Simulation summary

[LDA] GeInS₄Y (space group P2₁, No. 4), zirconium-for-yttrium substitution, 1 out of 4 (remark: doubtful: the moment doesn't fit the electron count, so bands are partly filled on this k-mesh): net spin moment of the cell = 0.735 μB, largest spin moment on one atom = 0.264 μB
[PBEsol+U] Ba₂LaO₆Ru (space group R3̄, No. 148), tungsten-for-barium substitution, 1 out of 8 (remark: not the ground state): net spin moment of the cell = 8.002 μB, largest spin moment on one atom = 1.414 μB
[r2SCAN] LaSe₂ (space group Pma2, No. 28), antimony-for-selenium substitution (site 4 of 4), 1 out of 16 (remark: doubtful): net spin moment of the cell = 0.333 μB, largest spin moment on one atom = 0.055 μB
[EV93] CoNiCuSi (space group F-43m), Au substituting for Co, 1 in 8 (remark: doubtful): net spin moment of the cell = 5.344 μB
[WC] BaHgS₄Sn (space group Ama2, No. 40), niobium-for-tin substitution, 1 out of 4 (remark: doubtful: the moment doesn't fit the electron count, so bands are partly filled on this k-mesh): net spin moment of the cell = 0.656 μB, largest spin moment on one atom = 0.285 μB
[r2SCAN] Ca₃MgO₄ (space group Pmmm, No. 47), lithium-for-magnesium substitution, 1 out of 4 (remark: doubtful: the moment doesn't fit the electron count, so bands are partly filled on this k-mesh): net spin moment of the cell = 0.776 μB, largest spin moment on one atom = 0.072 μB
[PBEsol+D3(BJ)] S₂Se₄Sn₃ (space group P3̄m1, No. 164), phosphorus-for-sulfur substitution, 1 out of 8: net spin moment of the cell = 0.999 μB, largest spin moment on one atom = 0.403 μB
[LDA] S₈Sn₃Zr (space group P3m1, No. 156), arsenic-for-sulfur substitution (site 4 of 8), 1 out of 24 (remark: doubtful: the moment doesn't fit the electron count, so bands are partly filled on this k-mesh): net spin moment of the cell = 0.761 μB, largest spin moment on one atom = 0.120 μB
[r2SCAN] rock-salt SrO (space group Fm-3m), Br substituting for O, 1 in 16 (remark: doubtful: the moment doesn't fit the electron count, so bands are partly filled on this k-mesh): net spin moment of the cell = 0.774 μB, largest spin moment on one atom = 0.022 μB
[optB88-vdW] Ni (space group Fm-3m), Nb substituting for Ni, 1 in 27 (remark: doubtful): net spin moment of the cell = 11.9 μB
[r2SCAN+rVV10] Ba₃NiO₄ (space group R3̄c, No. 167), tin-for-nickel substitution, 1 out of 4: net spin moment of the cell = 6 μB, largest spin moment on one atom = 1.400 μB
[PBEsol] LiBiF4 (space group I41/a), O substituting for F, 1 in 16: net spin moment of the cell = 1 μB, largest spin moment on one atom = 0.339 μB